Q: What does RPA@PBEsol give for Fe3AlGe2 in P6/mmm (nonmagnetic calculation) (remark: doubtful: it includes the strain energy of another functional's geometry)?
A: The total energy with respect to the ferromagnetically initialised solution is 289.4 meV per Fe atom.